MnHfF6 [R-3], (10-10) surface, 8.3 Å film; DFT-PBEsol; EA 4.13 eV
CsNa2F3 [Immm]; SevenNet-l3i5 (machine-learned potential); VRH shear modulus G 15.76 GPa; VRH Young's modulus 40.13 GPa; Poisson's ratio from the Hill-averaged bulk and shear moduli 0.273; aggregate compressional wave velocity VP 3.765 km/s; aggregate shear-wave velocity VS 2.104 km/s; Debye temperature ΘD from the average sound velocity 264.4 K
Mg2Zr2Zn, (001) film, about 10 Å thick (on the ordered crystal's own axes), with Hg for the outermost Mg; vdW-DF2; work function Φ 4.33 eV
V7Ru5 [Cmmm], (010) face, slab thickness = 12.6 Å; DFT-HSE06; electronic density of states near the Fermi level (within about 0.2 eV) 0.525 states/eV per atom
InSiTe3 [P-31m], two-dimensional structure, 2 ML; HSE06+D3; computed E_gap 1.28 eV
IrAl3 [P63/mmc], (0001) surface, 15.5 Å film; rMS-RPBEl; work function Φ 3.77 eV
MoW2Al3O12 [C2/m]; DFT-r2SCAN; formation energy -2.69 eV/atom
Sc7Ga3N2 [Cmmm], neutral nitrogen-site vacancy, 24-atom supercell, referenced to the pure elements; DFT-r2SCAN; E_form 5.17 eV